Simulation summary

1. Ga<sub>2</sub>O<sub>3</sub> (amorphous), O atom (bonded to 3 Ga; 2.96 Å from the defect) (the lower in coupling of 2 such) at an O vacancy (charge 0; the missing O was bonded to 3 Ga; nearest metals Ga at 1.3 Å, Ga at 1.7 Å, Ga at 3.0 Å, Ga at 3.2 Å and Ga at 3.3 Å): LAK on r2SCAN geometries (remark: such values missed their lab check; a learned potential made the glass; includes a lasting rearrangement of the glass) C_Q(¹⁷O) 4.69 MHz
2. one Pt atom on suspended single-layer 1H-WSe<sub>2</sub> with two vertically aligned Se vacancies, one per face: r2SCAN+rVV10 (remark: this method missed its lab check; the saddle is unconfirmed) E<sub>TS</sub> − E<sub>free</sub> atom for penetration through the sheet -3.59 eV, transition-state energy of through-layer migration, bulk platinum as reference 2.52 eV, energy change from an adatom on the pristine sheet to the transition state for crossing the sheet -0.91 eV
3. ferroelectric orthorhombic (Pca2_1) Hf<sub>0.25</sub>Zr<sub>0.75</sub>O<sub>2</sub> with 4.69% uncompensated oxygen vacancies (per O site), cell relaxed to zero stress, single Zr<sub>24</sub>Hf<sub>8</sub>O<sub>61</sub> SQS, all units switched together via the tetragonal structure: HSE06 on r2SCAN+rVV10 geometries computed electronic band gap (at the transition state) 1.9 eV
4. C at an interstitial site of the Σ5 (310)[001] symmetrical tilt boundary in CsCl-structured RuAl, solute concentration at the boundary of 1 atom/0.84 nm²: PBEsol (remark: not checked against measurements) free-surface minus interface segregation energy per solute atom (Rice-Wang, negative = embrittling), with the solute at its as-cleaved surface site -0.68 eV
5. wurtzite AlN with Y on 16.7% of the cation sites, (0001) film at -2% biaxial strain, one quasi-random Al40Y8N48 cell: LDA (remark: not checked against measurements) ε<sub>11</sub>^S (static, ⊥ c) 9.36, low-frequency dielectric constant for E ∥ c, clamped cell 11.18
6. gas-phase ligand-exchange reaction TaF<sub>5</sub> + Al(CH<sub>3</sub>)<sub>3</sub> → Ta(CH<sub>3</sub>)F<sub>4</sub> + Al(CH<sub>3</sub>)<sub>2</sub>F: PBE0-D3(BJ)//ωB97X-D3(BJ) (remark: not checked against measurements) enthalpy change at 298 K from the separated reactants to the singlet activated complex of step 2 of 2 -70.9 kJ/mol
7. pristine W(110), reaction [Cl]* + Hf(NMe2)4 → NMe2* + [Cl]Hf(NMe2)3 (Hf(NMe2)4 = tetrakis(dimethylamido)hafnium) at a full inhibitor layer of chlorotrimethylsilane (bound by SiMe3Cl → SiC3H9* + Cl*; 2.0 per nm²), 1.48 nm² of surface per supercell: optB88-vdW//r2SCAN+rVV10 (remark: not checked against measurements) reaction energy from the separated reactants to the adsorbed products -0.68 eV, net reaction energy with reactants and products at infinite separation 0.26 eV
8. gas-phase silylation Ti(N(CH3)2)3Cp + Si2H6 → Ti(N(CH3)2)2(SiH3)Cp + SiH3N(CH3)2: PBE0-D3(BJ)//ωB97X-D3(BJ) (remark: not checked against measurements) ΔH‡(298 K) relative to separated reactants on the singlet surface 112.0 kJ/mol
9. vacuum-separated HfO<sub>2</sub> (011) slab containing 8 cation layers and constructed from the monoclinic structure (space group P21/c), after adsorption of 1 HF per 37 Å² on each of the two surfaces: one-shot HSE06 on r2SCAN+rVV10 orbitals and geometries (remark: not checked against measurements; sensitive to the arrangement of H; the k-mesh can miss a band edge) mean IE of the two faces 8.40 eV, electron affinity referenced to the mean vacuum level of the two surfaces 2.48 eV, computed electronic band gap (counting any surface states) 5.9 eV
10. cubic rocksalt (B1) AlN with zinc and silicon substituting 4.17% and 4.17% of the cations, respectively, relaxed lattice parameters and positions (zero stress), one Al<sub>44</sub>Zn<sub>2</sub>Si<sub>2</sub>N<sub>48</sub> SQS, no configurational averaging: r2SCAN (remark: not checked against measurements) a 4.045 angstrom
11. Si, complex formed by bismuth at a substitutional site and carbon in an interstitial position (Bi<sub>Si</sub>–C<sub>i</sub>), charge +1, Cs symmetry, local vibrational mode: the highest of 3: r2SCAN change in harmonic wavenumber when the defect's carbon-12 atom is replaced by carbon-13 -31.8 cm⁻¹
12. AlFI adsorbed on Al/Ni-terminated NiAl(110): r2SCAN+rVV10//rev-vdW-DF2 (remark: the same calculation in rev-vdW-DF2 missed its lab check) formation energy ΔE<sub>f</sub> with respect to solid aluminum and gaseous HF, HI and H<sub>2</sub> -3.94 eV
13. aqueous Si(GeH<sub>3</sub>)(OH)<sub>2</sub>-GeH<sub>3</sub> + HF + H<sub>3</sub>O⁺ reaction (Si–Ge cleavage, SiGe cluster model), associative reaction path, 1 M etchant as a preformed complex, 3 added explicit waters: ωB97M-V/SMD//B3LYP-D4 (remark: this method missed its lab check; ωB97M-V's barriers for Ge and SiGe are far above those from measured etch rates) ΔE‡_elec(gas) contribution to ΔG‡ (25 °C) 86.6 kJ/mol, contribution of implicit solvation to the free energy of activation at 25 °C -92.0 kJ/mol, vibrational zero-point term in the activation Gibbs energy at T = 25 °C 19.2 kJ/mol, thermal enthalpy part of the Gibbs energy barrier at 25 °C -1.6 kJ/mol, activation entropy term −TΔS‡ at 25 °C 57.7 kJ/mol
14. F atom elimination from CoF(CO)<sub>3</sub> upon gas-phase electron capture to leave the Co(CO)<sub>3</sub>⁻ anion: r2SCAN-D4//ωB97X-D3(BJ) (remark: not checked against measurements; the double hybrid and the other functionals disagree; a ground state's spin is unsure) thermodynamic threshold energy at 0 K 2.02 eV
15. BBB adsorbed on the Si-terminated C54 TiSi<sub>2</sub>(111) surface: optB88-vdW//rev-vdW-DF2 (remark: the same calculation in rev-vdW-DF2 missed its lab check; the surface itself rearranges) formation energy relative to BH<sub>3</sub>(g) and H<sub>2</sub>(g) -1.82 eV
16. gaseous CFCl, name: chlorofluoromethylene: ωB97M-V//ωB97X-D3(BJ) C 2p AO contribution to the excess-electron MO (optimized anion) 79 %, F 2p AO contribution to the excess-electron MO (optimized anion) 10 %, Cl 3p AO contribution to the excess-electron MO (optimized anion) 9 %, excess-electron orbital RMS radius (optimised anion) 1.4 angstrom
17. 4H-SiC, complex formed by boron replacing carbon and hydrogen in an interstitial position (B<sub>C</sub>–H<sub>i</sub>), 4H polytype, charge 0, Cs symmetry, local vibrational mode: the 2nd highest of 2, a bend or wag of H across its bond to B: r2SCAN proportion of the vibrational mode's kinetic energy localised on the hydrogen of the defect 0.95, tilt of the defect H atom's oscillation direction away from the c-axis 36 °
18. a shorted capacitor of polar (Pca21) Hf0.5Zr0.5O2 (001) between Mo(110) electrodes, 8 cation planes thick, ordered alloy, bcc Mo strained to fit the film, abrupt single-domain model, polarization counted from cubic fluorite, with 1/2 O removed for each outermost cation at its top interface, polarized toward the top interface: RPBE on r2SCAN+rVV10 geometries (remark: the same calculation in HSE06 missed its lab check) electron barrier height for polarization directed away from the interface 1.40 eV, φ<sub>Bn</sub> at the interface where P points from the film into the electrode 0.85 eV, hole Schottky barrier height with polarization pointing away from the interface 2.75 eV, depth of the valence-band maximum below the electrode Fermi level (P toward the interface) 3.31 eV
19. amorphous Al2O3 on amorphous InGaZn4O7, model's 2 O atoms bonded to three In and one Zn in the amorphous InGaZn4O7 in a stack: PBEsol on HSE06 geometries (remark: atoms' shifts narrowly missed their lab check; one small model of the interface) mean initial-state ΔBE(O 1s) relative to the a-InGaZn<sub>4</sub>O<sub>7</sub> interior average 0.00 eV, initial-state O 1s XPS shift (minimum, referenced to the average peak position inside the amorphous InGaZn<sub>4</sub>O<sub>7</sub> film) -0.34 eV, maximum initial-state O 1s core-level shift relative to the mean line inside the amorphous InGaZn<sub>4</sub>O<sub>7</sub> 0.34 eV
20. α-Al<sub>2</sub>O<sub>3</sub>(0001), hydroxylated, 15.3 bridging OH groups/nm², reaction O-H* + O-SiH2(NHtBu)* → (O)2SiH2* + tBuNH2 (later ligand exchange; following O-H* + SiH2(NHtBu)2 → O-SiH2(NHtBu)* + tBuNH2; the grafted Si is bonded to one O of the surface), slab model with a 1.37 nm² lateral cell: rev-vdW-DF2//r2SCAN+rVV10 (remark: r2SCAN+rVV10 missed its lab check on barriers; a higher saddle may lie on the way; the by-product is still bonded) barrier for the back reaction of the adsorbed products 0.33 eV
21. Ta solute at the (21-31) twin boundary in hexagonal close-packed Ru, solute concentration at the boundary of 1 atom/0.93 nm²: r2SCAN (remark: only its sign was checked against measurements; the host has moments that may be an artifact) free-surface minus interface segregation energy per solute atom (Rice-Wang, negative = embrittling), with the solute at its as-cleaved surface site 0.21 eV, Δ(2γ_int), solute left at its as-cleaved site 0.04 J/m²
22. ZnO in P63mc, Li on Zn's site at the prismatic stacking fault on (11-20), with a shift of 1/2[1-101], charge -1: r2SCAN QTAIM charge of Li in the site adjacent to the fault plane 0.90 e, nearest-neighbor distance of Li on the site nearest the fault plane 1.937 angstrom, Bader charge of Li far from the fault 0.89 e, Li nearest-neighbour distance far from the fault plane 1.975 angstrom
23. 3.5 F atoms per nm² between two MnP-type NiSi(010) crystals, layers listed bottom to top, close-packed directions aligned: PBEsol + Landauer transport (remark: the same calculation in r2SCAN missed its lab check on sharp joins of pure metals; an idealized interface) RA product 1.48 fΩ m², mean electron reflectivity 45.7 %, Landauer–Büttiker conductance per unit area 0.3095 ×10¹⁵ S/m²
24. Pd_Ta in a-Ta<sub>2</sub>N, site-averaged: RPBE on r2SCAN geometries (remark: not checked against measurements; a learned potential made the glass; only 2 sites gave a value; sites were chosen for an easy hop of the host's atom) vacancy exchange barrier with a neighboring Ta vacancy 0.26 eV
25. the gas-phase reaction MoOI2 → MoOI + I: CCSD(T)//PBE0-D3(BJ) (remark: not checked against measurements) molar enthalpy of reaction at 298 K 299.9 kJ/mol
26. InGaZnO<sub>4</sub> (amorphous), O atom (neighbours Ga at 1.85 Å (which has 4 O), In at 2.08 Å (3 O), In at 2.26 Å (6 O); 3.91 Å from the defect) at an O vacancy holding one H (charge -1; as H on metal; the missing O was bonded to 1 In and 3 Zn; nearest metals Zn at 1.7 Å, Zn at 1.9 Å, Zn at 2.6 Å, In at 3.1 Å and Ga at 3.3 Å): HSE06 ΔSCF on r2SCAN geometries (remark: not checked against measurements; a learned potential made the glass; metals trap two of the electrons, and in HSE06 such forms are almost never as stable as charge +1; without the cell's charged background, about 0.2 eV higher per unit of positive charge) E<sub>B</sub>(O 1s) − ⟨E<sub>B</sub>(O 1s, defect-free film)⟩ -1.03 eV
27. In-Ga-Zn oxide (amorphous, 4:2:3 metal atomic ratio), O atom (bonded to 2 In and 2 Zn at 1.93 to 2.47 Å), sample 6, generated by quenching, no defect introduced: LAK on r2SCAN geometries (remark: such values missed their lab check; a learned potential made the glass) C_Q(¹⁷O) 4.04 MHz
28. In-Ga-Zn oxide (amorphous, 10:1:1 metal atomic ratio), O atom (bonded to 2 In and 1 Zn at 1.99 to 2.05 Å), sample 2, generated by quenching, no defect introduced: r2SCAN with semicore states (remark: such values missed their lab check; a learned potential made the glass) C_Q(¹⁷O) 4.59 MHz
29. bare Ge(100) in the p(2×2) buckled-dimer reconstruction, reaction PCl3 → PCl2* + Cl*, 1.28 nm² of surface per supercell: r2SCAN+rVV10 (remark: not checked against measurements) reaction energy from the separated reactants to the adsorbed products -2.23 eV
30. the gas-phase reaction Si(CH3)3(NHSi(CH3)3) + Si(OH)2(OSiH3)2 → Si(CH3)3(OSi(OH)(OSiH3)2) + Si(CH3)3(NH2), second reactant: a molecular model of a geminal silanol; surface modeled: silica: transition-state theory with Eckart tunneling on PBE0-D3(BJ)//ωB97X-D3(BJ) (remark: not checked against measurements) log10 k at 100 °C (high-pressure limit, k in cm³ molecule⁻¹ s⁻¹) -25.8, log10 k at 200 °C (high-pressure limit, k in cm³ molecule⁻¹ s⁻¹) -24.2, log10 k at 300 °C (high-pressure limit, k in cm³ molecule⁻¹ s⁻¹) -23.2, log10 k at 400 °C (high-pressure limit, k in cm³ molecule⁻¹ s⁻¹) -22.5
31. Si<sub>0.5</sub>Ge<sub>0.5</sub>(100)-(2×1):H (one H per dimer atom), etch step (*Si)2Ge(OH)2 + H2O(g) + H2O(g) → (*Si)Ge(OH)3 + *SiH + H2O(g) (H2O breaking the Ge-Si back bond, with a second H2O as the proton's relay; once the site has reacted with 1 H2O), site: Ge, initial bonds: O 1.79 Å, O 1.81 Å, Si 2.40 Å, Si 2.41 Å, bond broken: 2.40 Å, cell area: 1.22 nm²: r2SCAN+rVV10 (remark: one random arrangement of the alloy) Δμ<sub>z</sub> per cell (TS − initial surface, z pointing out of the surface) 0.15 e Å, Hirshfeld charge at the saddle point on the Si atom taking part in the reaction -0.08 e, Hirshfeld charge at the saddle point on the Ge atom taking part in the reaction 0.42 e, change in perpendicular dipole moment per cell from the starting surface to the end of the step (positive towards the vacuum, any evolved gas removed) 0.09 e Å
32. Ru_W in a-W<sub>64</sub>B<sub>20</sub>N<sub>16</sub>, site-averaged: RPBE on r2SCAN geometries (remark: not checked against measurements; a learned potential made the glass) site-substitution energy against elemental bulk Ru and W -0.20 eV